DFT results

r2SCAN+rVV10 run on Ni2P2Se3S3 in P1 finished: E_exf = 17.8 meV/Å², E_exf per atom = 55 meV per atom, work function difference ΔΦ between the two faces of the monolayer = 0.12 eV, vertical distance between the top and bottom atoms of a layer = 3.27 Å
r2SCAN+U+rVV10 run on NiMg2Cl6 in C2/m finished: E_exf = 12.0 meV/Å², E_exf per atom = 44 meV per atom, IE (monolayer) = 8.01 eV, monolayer electron affinity χ = 4.58 eV
r2SCAN+rVV10 run on Nb5S8 in C2/m finished: E_exf = 28.3 meV/Å², E_exf per atom = 42 meV per atom, N(E_F) of the monolayer = 0.34 per eV per atom, monolayer WF = 6.18 eV, vertical distance between the top and bottom atoms of a layer = 9.54 Å
r2SCAN+rVV10 run on NaNbCl6 in P21/c finished: E_exf = 14.5 meV/Å², E_exf per atom = 39 meV per atom, IE (monolayer) = 7.99 eV, monolayer electron affinity χ = 5.38 eV, vertical distance between the top and bottom atoms of a layer = 9.29 Å
r2SCAN+rVV10 run on CeSe2S in P21/m finished: E_exf = 19.3 meV/Å², E_exf per atom = 54 meV per atom, IE (monolayer) = 6.21 eV, monolayer electron affinity χ = 5.48 eV
r2SCAN+rVV10 run on LiI·2H2O in P-1 finished: E_exf = 25.8 meV/Å², E_exf per atom = 53 meV per atom, exfoliation energy without layer relaxation = 33.4 meV/Å²
r2SCAN+rVV10 run on Zr2GeSiTe2 in P-4m2 finished: E_exf = 29.0 meV/Å², E_exf per atom = 67 meV per atom, N(E_F) of the monolayer = 0.23 per eV per atom, monolayer WF = 4.85 eV, vertical distance between the top and bottom atoms of a layer = 7.02 Å
r2SCAN+rVV10 run on CrSAt in Pmmn finished: E_exf = 17.6 meV/Å², E_exf per atom = 52 meV per atom, IE (monolayer) = 5.35 eV
r2SCAN+rVV10 run on Ta2WTe6 in C2/m finished: E_exf = 23.2 meV/Å², E_exf per atom = 89 meV per atom, N(E_F) of the monolayer = 0.29 per eV per atom, single-layer band overlap = 0.13 eV, monolayer WF = 4.78 eV
r2SCAN+rVV10 run on MnCuYTe3 in Cmcm finished: E_exf = 17.2 meV/Å², E_exf per atom = 67 meV per atom, IE (monolayer) = 4.71 eV, monolayer electron affinity χ = 4.30 eV
r2SCAN+rVV10 run on CuPdBa4 in P2/m finished: E_exf = 31.8 meV/Å², E_exf per atom = 196 meV per atom, N(E_F) of the monolayer = 0.89 per eV per atom, monolayer WF = 2.47 eV, vertical distance between the top and bottom atoms of a layer = 3.33 Å
r2SCAN+rVV10 run on TaBiS4 in C2/m finished: E_exf = 17.6 meV/Å², E_exf per atom = 72 meV per atom, exfoliation energy for a more favorable stacking order = 18.2 meV/Å², monolayer WF = 5.77 eV, vertical distance between the top and bottom atoms of a layer = 2.93 Å
r2SCAN+rVV10 run on Zr2PTe2 in R-3m finished: E_exf = 23.3 meV/Å², E_exf per atom = 59 meV per atom, N(E_F) of the monolayer = 0.32 per eV per atom, monolayer WF = 5.17 eV, vertical distance between the top and bottom atoms of a layer = 6.64 Å
r2SCAN+rVV10 run on C16H10O10Zn2 in P-1 finished: E_exf = 39.5 meV/Å², E_exf per atom = 33 meV per atom, exfoliation energy without layer relaxation = 98.4 meV/Å², IE (monolayer) = 6.46 eV, monolayer electron affinity χ = 3.68 eV
r2SCAN+rVV10 run on TaSe3 in P21/m finished: E_exf = 26.6 meV/Å², E_exf per atom = 62 meV per atom, N(E_F) of the monolayer = 0.28 per eV per atom, monolayer WF = 4.66 eV, vertical distance between the top and bottom atoms of a layer = 6.06 Å
r2SCAN+rVV10 run on ThOBr in R-3m finished: E_exf = 14.3 meV/Å², E_exf per atom = 34 meV per atom, exfoliation energy for a more favorable stacking order = 14.5 meV/Å²